Computed values

- reduced-density amorphous InGaZnO4 (ρ = 5.24 g cm⁻³), O atom (neighbours Zn at 1.92 Å (which has 4 O), Zn at 2.01 Å (3 O), In at 2.07 Å (5 O), In at 2.42 Å (5 O)), undefected host, quenched structure no. 1: HSE06 ΔSCF on r2SCAN geometries (remark: not checked against measurements; a learned potential made the glass) XPS chemical shift ΔEb of the O 1s level relative to its mean in the defect-free film -0.41 eV